Calculated properties

## amorphous InGaZnO4 of low density (5.53 g/cm³), O atom (bonded to 1 In, 1 Ga and 1 Zn at 1.81 to 2.12 Å), defect-free, quenched sample 6
r²SCAN results
remark: such values missed their lab check; a learned potential made the glass
quadrupole coupling C_Q of ¹⁷O: 4.16 MHz
field-gradient asymmetry η: 0.82

## amorphous multicomponent oxide with In, Ga and Zn cations in a mole ratio of 3:1:1, O atom (bonded to 1 In and 2 Ga at 1.81 to 2.11 Å), defect-free, melt-quenched sample 3
r²SCAN results
remark: such values missed their lab check; a learned potential made the glass
quadrupole coupling C_Q of ¹⁷O: 4.90 MHz
field-gradient asymmetry η: 0.60

## amorphous multicomponent oxide with In, Ga and Zn cations in a mole ratio of 2:1:1, O atom (neighbours Ga at 1.86 Å (which has 4 O), Ga at 1.92 Å (4 O), In at 2.12 Å (6 O), In at 2.62 Å (6 O); 2.42 Å from the defect) at interstitial H (charge -1; as H on metal; nearest metals Ga at 1.9 Å, In at 2.0 Å, Zn at 2.5 Å, In at 3.0 Å and In at 3.1 Å)
HSE06 on r²SCAN geometries results
remark: such values missed their lab check; a learned potential made the glass; usually not the lowest form at this charge; the sign means little, as η is near 1
quadrupole coupling C_Q of ¹⁷O: -2.37 MHz
field-gradient asymmetry η: 0.95

## amorphous indium gallium oxide with an atomic In:Ga ratio of 1:1, O atom (bonded to 2 In and 1 Ga at 1.83 to 2.15 Å), defect-free, melt-quenched sample 3
HSE06 on r²SCAN geometries results
remark: such values missed their lab check; a learned potential made the glass
quadrupole coupling C_Q of ¹⁷O: 4.98 MHz

## amorphous gallium zinc oxide with an atomic Ga:Zn ratio of 2:1, O atom (bonded to 2 Ga and 2 Zn; to 2 Ga and 1 Zn without the defect; 2.82 Å from the defect) at an O vacancy (charge +2; the missing O was bonded to 2 Ga and 2 Zn; nearest metals Ga at 1.8 Å, Zn at 2.3 Å, Zn at 2.6 Å, Ga at 2.6 Å and Zn at 3.0 Å)
LAK on r²SCAN geometries results
remark: such values missed their lab check; a learned potential made the glass; includes a lasting rearrangement of the glass
quadrupole coupling C_Q of ¹⁷O: -2.80 MHz

## amorphous indium zinc oxide with an atomic In:Zn ratio of 1:2, O atom (bonded to 2 In and 2 Zn; 2.89 Å from the defect) at interstitial H (charge -1; as a hydroxyl; nearest metals Zn at 2.5 Å, Zn at 2.5 Å, Zn at 2.7 Å, In at 2.9 Å and Zn at 3.1 Å)
LAK on r²SCAN geometries results
remark: such values missed their lab check; a learned potential made the glass; it may ionize in a larger cell; metals trap two of the electrons, and in HSE06 such forms are almost never as stable as charge +1; includes a lasting rearrangement of the glass
quadrupole coupling C_Q of ¹⁷O: -0.55 MHz

## amorphous multicomponent oxide with In, Ga and Zn cations in a mole ratio of 4:2:3, O atom (bonded to 3 In and 1 Zn; 2.98 Å from the defect) at an O vacancy holding one H (charge +1; as H on metal; the missing O was bonded to 3 In; nearest metals In at 2.1 Å, In at 2.2 Å, In at 2.4 Å, In at 3.1 Å and In at 3.2 Å)
r²SCAN results
remark: such values missed their lab check; a learned potential made the glass; the sign means little, as η is near 1
quadrupole coupling C_Q of ¹⁷O: 2.52 MHz
field-gradient asymmetry η: 0.96

## amorphous multicomponent oxide with In, Ga and Zn cations in a mole ratio of 5:1:3, O atom (bonded to 3 In and 1 Zn at 2.07 to 2.22 Å), defect-free, melt-quenched sample 4
HSE06 on r²SCAN geometries results
remark: such values missed their lab check; a learned potential made the glass
quadrupole coupling C_Q of ¹⁷O: -2.39 MHz